Simulation summary

gas-phase dissociative electron attachment e⁻ + TaO(OMe)2 → Ta(OMe)2 + O⁻ / r2SCAN-D4//ωB97X-D3(BJ) (remark: not checked against measurements; a ground state's spin is unsure) / thermodynamic threshold (T = 0 K): 6.45 eV
amorphous multicomponent oxide with In, Ga and Zn cations in a mole ratio of 1:3:6, O atom (bonded to 1 In, 1 Ga and 2 Zn at 1.85 to 2.35 Å), non-defective cell, melt-quench realization 1 / r²SCAN (remark: such values missed their lab check; a learned potential made the glass) / ¹⁷O NMR quadrupolar coupling parameter C_Q: -2.78 MHz / electric field gradient asymmetry parameter: 0.88
bare ruthenium(0001), bis(acetylacetonato)dicarbonylruthenium adsorbed on a full inhibitor layer of aniline (bound by aniline → C6H6N* + ½ H2; 1.9 per nm²), less one molecule per cell,, slab cell with a surface area of 1.57 nm² / optB88-vdW//r2SCAN+rVV10 (remark: not checked against measurements) / non-dissociative adsorption energy (negative if bound): -2.62 eV
cyclo-CCHCHCHCH adsorption structure on RhAl(110) with Al/Rh surface termination / rev-vdW-DF2 (remark: this method missed its lab check) / E$_f$ (vs. CH$_4$(g), H$_2$(g)): 5.82 eV
Si(100)(2×1) saturated with one OH/H pair per dimer (all OH on one side of the row), (dimethylamino)trimethylsilane adsorbed, 10 Pa gas pressure, 1.18 nm² cell / transition-state theory on r2SCAN+rVV10 (remark: not checked against measurements) / lg θ$_{eq}$ for molecular adsorption at 250 °C, with no reactions considered: -6.6
a-InGaZnO$_4$ functionalized with OH at 6.9 groups/nm², surface O atom (bonded to Ga, and to Si of the adsorbate; 0.4 Å below the adsorbate-free surface's top heavy atom; one of 2 alike) beside the adsorbed product of the step O-H* + O-Si(SiCl3)Cl2* → (O)2Si(SiCl3)Cl* + HCl (earlier: Si2Cl6 binds at O-H and loses Cl as HCl; SiCl3 = trichlorosilyl), surface concentration Γ = 0.86 nm⁻² / PBEsol ΔSCF on r2SCAN+rVV10 geometries (remark: its lab check passed, but had no case like this; one small patch, and a learned potential made the glass; the surface is metastable, as it has a lower form; the product may have lower forms) / O 1s binding energy (referenced to the vacuum level of the adsorbate-free surface, calibrated to one measured line): 535.96 eV / O 1s relative binding energy (substrate line set to zero): 1.32 eV
gas-phase reaction SiH2Br2 → SiBr2 + H2 / transition-state theory on r2SCAN-D4//PBE0-D3(BJ) with Lindemann falloff (remark: the same calculation in ωB97M-V missed its lab check on main-group rates) / lg(k/s⁻¹) at 300 °C in 100 Pa of N$_2$: -11.8
gas-phase ion-pair formation e⁻ + Zr(OMe)4(OH2) → Zr(OMe)4⁻ + H2O⁺ + e⁻ / r2SCAN-D4//ωB97X-D3(BJ) (remark: not checked against measurements) / thermodynamic threshold (T = 0 K): 13.13 eV